Simulation summary

L12 Rh3Sc(311), 5.8 Å film by DFT-HSE06 → density of states within about 0.2 eV of the Fermi energy 0.610 states/eV per atom
hexagonal Zn3Ni2IrLa3 (space group P-62m) by DFT-PBEsol → density of states within about 0.2 eV of the Fermi energy 0.646 states/eV per atom, G_VRH 31.57 GPa, Young's modulus E in the Hill approximation 84.23 GPa, elastic stiffness coefficient c11 114.2 GPa, elastic stiffness coefficient c12 56.01 GPa, elastic stiffness coefficient c13 75.30 GPa